DFT results

Task: estimate the r2SCAN+SOC result for HfZr2CoNi2Al3 (Amm2).
Answer: computed band-gap energy 0.00 eV

Task: estimate the hybrid DFT (HSE06) result for SrCu<sub>4</sub>Sn<sub>2</sub> (I4/mcm) (under biaxial strain of +2.4% in the (001) plane, other dimensions fixed).
Answer: computed band-gap energy 0.00 eV

Experimentally, unstrained Mg2Si (antifluorite, Fm-3m) has a band gap of 0.77 eV (0 K).
Q: What does hybrid DFT (HSE06) give for Mg2Si (Pnma) (+1.6% uniaxial strain along [001])?
A: The computed band-gap energy is 0.00 eV.

Q: What does WC give for ullmannite-type IrBiSe (+0.8% [111] uniaxial strain)?
A: The computed band-gap energy is 0.57 eV.